r²SCAN predicts that V_O with 2 N substituting for 2 adjacent O, near the amorphous HfO2/amorphous In2O3 interface (distance from interface 1 into the amorphous HfO2: 5.4 Å) (remark: one site in one model; a metastable level in HSE06; a nearby site is lower; a lower state of another sort isn't counted; the same calculation in HSE06 missed its lab check) has a (+1/0) charge transition level above the VBM of amorphous In2O3 of 0.71 eV.